r2SCAN gives substitutional Mn on the Al site at the Σ5 (210)[001] symmetric tilt grain boundary in L1₂-ordered Al3Sc (one solute atom per 1.12 nm²) (remark: not checked against measurements) a Rice-Wang change in work of separation per solute atom, solute at its most stable site on either fracture surface (negative if embrittling) of 0.55 eV, a W_sep(segregated) − W_sep(clean), solute at the lowest-energy site on either fracture surface of 0.08 J m⁻² and a segregation energy at the free surface for the solute in its preferred site on either fracture surface, zero at a substitutional site in bulk Al3Sc (negative = segregates) of -0.02 eV.